[vdW-DF] MgPdCuO4 in Imma, neutral Mg-on-Pd antisite, 28-atom cell (remark: doubtful: the run may have ended in a false, metastable or unconverged electronic or spin state): total spin magnetic moment of the cell = 0.008 μB, largest local magnetic moment (spin contribution) = 0.002 μB
[PBEsol] monoclinic Pd6Cu6In2Sn in #12: atomic volume = 14 Å3/atom
[vdW-DF3-opt2] (110)-oriented tetragonal Sc2PdAg surface in #123, 14.1 Å film: WF = 3.8 eV
[r2SCAN] TiZrCN in R3m, F substituting for N, 1 in 7: a-axis length = 3.180 Å, c lattice constant = 15.58 Å, average bond length at the dopant site (6 nearest neighbors) = 2.399 Å, atomic volume change ΔΩ/Ω0 = 1.225 %
[PBEsol] PrZnSbO in P4/nmm: magnetic moment per atom = 0.5 μB per atom
[PBEsol] tetragonal Mg3PtAu2 in #123: atomic volume = 17 Å3/atom
[r2SCAN+rVV10] monoclinic Pt3SSe2Te3 in #8, two-dimensional structure, 1 layer (remark: doubtful): valence band maximum below the vacuum level = 6.1 eV
[r2SCAN] monoclinic Y3RhPd2In2Sn in #8, neutral Sn_In, 27-atom cell: average outward breathing displacement of the defect's nearest neighbours = -0.063 Å, largest host-atom relaxation distance = 0.164 Å
[mBEEF] (11-20)-oriented trigonal BaInGe surface in #156, 4.6 Å film: WF = 3.3 eV
[r2SCAN] Cd2Hg2SSe3 in Pm, neutral Se vacancy (site 3 of 3), 32-atom cell: theoretical widest DOS gap near the Fermi level EF = 0.722 eV, theoretical HOMO-LUMO gap = 0.722 eV
[r2SCAN] orthorhombic GdPd2Ga2Si in #65: ΔE_mix vs. P6/mmm GdPd2Ga3 and P6/mmm GdPd2Si3 = -25.78 meV per atom, Poisson's ratio (Voigt–Reuss–Hill average) = 0.291, longitudinal wave velocity of the polycrystalline aggregate = 4.947 km/s, transverse elastic wave velocity in the polycrystal = 2.687 km/s, elastic Debye temperature θD = 347.0 K
[r2SCAN+rVV10] (110)-oriented orthorhombic SrNiAl2 surface in #63, 7.7 Å film: theoretical energy band gap = 0.0 eV